[HSE06] indium gallium zinc oxide (InGaZnO4) (P2/m), Ga-on-Zn antisite paired with a vacancy on the Zn sublattice, with its cations ordered, in its lowest form at each charge (remark: not checked against measurements): algebraically smallest eigenvalue of Pij, the elastic dipole tensor, in the -1 charge state with EF at the valence-band edge (positive if the crystal expands) = -5.4 eV, elastic dipole P_mid (intermediate eigenvalue, positive for outward expansion of the crystal), charge -1, EF = VBM = -1.9 eV, most positive principal value of the elastic dipole tensor for charge state -1, Fermi level pinned at the VBM (positive for an expansive defect) = -0.9 eV
[RPBE ΔSCF on r2SCAN+rVV10 geometries] adsorbate-free Ir (111) facet, surface Ir atom (bonded to 9 Ir, and to S of the adsorbate; 0.1 Å above the adsorbate-free surface's top heavy atom; one of 2 alike) beside intact adsorbed SO2, coverage 0.98 per nm²: Ir 4f7/2 core-level binding energy (CLBE, Fermi-level reference, aligned to one measured peak) = 60.54 eV, ΔBE(Ir 4f7/2) vs. the substrate peak = -0.27 eV
[HSE06-D3(BJ)//r2SCAN+rVV10] amorphous Si3N4 with 4.3 NH2 and 4.3 NH per 100 Å² of surface, reaction Hf(NMe2)4 → HfC8H24N4* (in which the surface's N-Si bond parts; Hf(NMe2)4 = tetrakis(dimethylamido)hafnium), 1.16 nm² cell (remark: r2SCAN+rVV10 missed its lab check on barriers; its edge-sharing tetrahedra may be unusually reactive; one patch of a glass that a learned potential made; the adsorbed molecule has a nearly broken bond; the slab has a lower form): activation barrier relative to the adsorbed state = 1.32 eV
[LAK on r2SCAN geometries] a-InGaZnO (In:Ga:Zn = 1:1:2), O atom (bonded to 2 In and 2 Zn; 3.86 Å from the defect) at interstitial H (charge -1; as H on metal; nearest metals Zn at 1.7 Å, In at 1.9 Å, Zn at 3.2 Å, Ga at 3.3 Å and Ga at 3.3 Å) (remark: such values missed their lab check; a learned potential made the glass; usually not the lowest form at this charge): NQCC C_Q for ¹⁷O = 2.93 MHz
[r2SCAN] H_i in a-In-Ga-O (In:Ga = 1:2) (remark: a learned potential made the glass; not checked against measurements; the RPA puts such levels lower in energy): standard deviation σ over samples of the transition energy level ε(+1/-1), based on the energetically preferred site of each charge state, with q = -1 limited to hydride geometries = 0.09 eV, std. dev. over samples of the +1/-1 transition energy level, most stable site for each charge = 0.09 eV
[PBEsol ΔSCF on r2SCAN+rVV10 geometries] adsorbate-free Mo (110) facet, surface Mo atom (bonded to 10 Mo, and to O and Mo of the adsorbate; level with the adsorbate-free surface's top heavy atom) beside intact adsorbed MoO2Cl2, coverage 0.89 per nm² (remark: its lab check passed, but had no case like this; partly dissociated, with a bond stretched by over 18%; at best metastable, as a reacted form is lower): Mo 3d5/2 core-level binding energy (CLBE, Fermi-level reference, aligned to one measured peak) = 227.77 eV, ΔBE(Mo 3d5/2) vs. the substrate peak = -0.13 eV
[r2SCAN-D4/SMD//B3LYP-D4 with no outer waters] the aqueous conversion of [Zr(CHO2)(OH)3(H2O)2] (distorted octahedral, singlet, ligand bound by 1 carboxyl O) to [Zr(CHO2)(OH)3(H2O)] (octahedral, singlet, ligand bound by 2 carboxyl O), balanced by liquid water; ligand, in any protonation state: formate (remark: not checked against measurements): standard Gibbs free energy change at 25 °C = 14.1 kJ/mol
[RPBE//rev-vdW-DF2] CHC-covered Si-terminated (10-11) surface of hexagonal MoSi2, 1.07 nm² cell (remark: not checked against measurements): mean formation energy per adsorbate at 0.9 per nm², against CH4(g) and H2(g) = 3.09 eV, mean formation energy per adsorbate at 1.9 per nm², against CH4(g) and H2(g) = 3.21 eV, mean formation energy per adsorbate at 2.8 per nm², against CH4(g) and H2(g) = 3.35 eV, mean formation energy per adsorbate at 4.7 per nm², against CH4(g) and H2(g) = 3.48 eV, mean formation energy per adsorbate at 6.6 per nm², against CH4(g) and H2(g) = 3.66 eV
[PBE0-D3(BJ)//ωB97X-D3(BJ)] vapor-phase conversion of In(CH3)3 and SiCl4 into In(CH3)2Cl and SiCl3CH3 by exchange of ligands (remark: not checked against measurements): enthalpy of reaction at 298 K = -96.5 kJ/mol
[LAK ΔSCF on r2SCAN geometries] Mo(110)/a-SiO2/Mo(110) stack with 1.8 extra O atoms per nm², O atom (bonded to 2 Si at 1.62 to 1.66 Å with an angle of 123°; 3.6 Å into the amorphous SiO2 from the electrode's outer plane) in a stack (remark: atoms' shifts narrowly missed their lab check; one small model of the interface; the stack has a lower, rebuilt form; the shift's zero is unsure by a few tenths of an eV): O 1s binding energy shift relative to the average in amorphous SiO2 at 3 to 5.5 Å from the metal = -0.50 eV
[rev-vdW-DF2] SiN(CH3)2* on Si-terminated C54-TiSi2(111): sum of net atomic Bader charges over the adsorbate = -0.14 e, work function change upon adsorption at one adsorbate per 1.36 nm² = -0.48 eV, ω_max of the adsorbate (harmonic) = 3002 cm^-1
[HSE06 ΔSCF on r2SCAN+rVV10 geometries] α-quartz SiO2(0001) with a geminal silanol surface concentration of 9.7 × 10¹⁴ cm⁻², C atom (in C8H25N4Zr; bonded to 3 H and N; one of 8 alike) of reacted Zr(NMe2)4 (turned into C8H25N4Zr (with H from the slab, on O)), coverage 0.70 per nm² (remark: not checked against measurements; other products may be lower): C 1s XPS chemical shift referenced to carbon bonded to 3 H and N in gaseous tetrakis(dimethylamido)zirconium(IV) = -0.14 eV